Within HSEsol, manganese titanate-II (at p = 8 GPa) is found to have a calculated energy gap of 2.91 eV.
In the lab, unstrained NaNbO3 (Pbcm) shows a band gap of 3.4 eV (photoconductivity). sodium niobate [No. 38] (uniaxial [010] strain of -3%, laterally clamped) was studied in PBEsol, where its calculated energy gap equals 2.00 eV.
Zr2SrBaO6 [No. 123] (biaxial ε_∥ = +2.4%, (001) plane) was studied in LDA, where its calculated energy gap equals 2.89 eV.
Within PBEsol, scandium aluminate [No. 161] (+3% (0001) biaxial strain, out-of-plane dimension fixed) is found to have a calculated energy gap of 4.39 eV.
Sr2TiSnO6 [I4/m] was studied in GLLB-SC, where its calculated energy gap equals 5.34 eV.
Within rSCAN, AlGa7P3As5 [No. 6] (biaxial ε_∥ = +2%, (001) plane) is found to have a calculated energy gap of 1.10 eV.
Within r²SCAN, Mo3WO12 [No. 6] (uniaxially strained by -1% along [100]) is found to have a calculated energy gap of 1.49 eV.
Experimentally, YGe2 (phase not stated) has a band gap of 0 eV (a metal, no gap). YGe2 [P6/mmm] was studied in PBE, where its calculated energy gap equals 0.00 eV.